1. RhH(PF3)3/Rh(111): rev-vdW-DF2 shortest Rh_ads–Rh_surf distance 2.62 angstrom, shortest adsorbate-to-substrate P–Rh bond distance 2.42 angstrom, shortest adsorbate-to-substrate H–Rh bond distance 1.79 angstrom, d_max(Rh-P) within the adsorbate 2.31 angstrom, d_max(F-P) within the adsorbate 1.63 angstrom, Rh–H bond length in the adsorbate 1.99 angstrom
2. clean C54-TiSi2(001), O atom (bonded to H and C, and to Ti of the surface) of intact adsorbed HCOOH, adsorption density 0.64 nm⁻²: PBEsol ΔSCF on r2SCAN+rVV10 geometries (remark: not checked against measurements; the thin slab distorts; the surface is metastable, as it has a lower form) oxygen 1s binding energy plus the work function of the adsorbate-free surface, relative to the 1s binding energy of oxygen bonded to hydrogen and carbon in HCOOH vapor -2.96 eV
3. CH3-terminated amorphous SiO2 (4.1 Si-CH3 nm⁻²), F atom (bonded to Si of the surface) of reacted NF3 (split into CH3F2N (with CH3 from the slab, with no bond to the surface) and F (on Si)), adsorption density 0.69 nm⁻²: HSE06 ΔSCF on r2SCAN+rVV10 geometries (remark: not checked against measurements; one small patch, and a learned potential made the glass; other products may be lower) F 1s binding energy shift relative to F bonded to N in gas-phase NF3 -2.99 eV
4. an O vacancy with 2 N in place of 2 O beside it near the interface of amorphous HfO2 on amorphous In2O3, 0.6 Å into the amorphous In2O3 from interface 1: HISS (remark: one site in one model; one charge is only metastable; the glass itself may hold the carrier; includes a wider rearrangement of the stack; the same calculation in HSE06 missed its lab check) defect level (+1/0) above EV of a-In2O3 3.40 eV